DFT results

| crystal | space group | system | method | result |
|---|---|---|---|---|
| α-Si3N4 | P31c | Ta on Si's site, on the 6c site with 4 N neighbours at a mean 1.74 Å | HSE | distance from the Ta atom to its nearest neighbour, N (charge -3) 1.99 Å; displacement of the Ta atom from the lattice site (charge -3) 0.37 Å; distance from the Ta atom to its nearest neighbour, N (charge -4) 1.97 Å; displacement of the Ta atom from the lattice site (charge -4) 0.68 Å |
| 2H-aluminum nitride | - | Taᵢ | DD-RSH-CAM | distance from the Ta atom to its nearest neighbour, N (charge +5) 1.95 Å; distance from the Ta atom to its nearest neighbour, N (charge +3) 2.07 Å; distance from the Ta atom to its nearest neighbour, N (charge +2) 2.19 Å; distance from the Ta atom to its nearest neighbour, N (charge +1) 2.20 Å; distance from the Ta atom to its nearest neighbour, N (charge 0) 2.27 Å; distance from the Ta atom to its nearest neighbour, N (charge -1) 2.00 Å |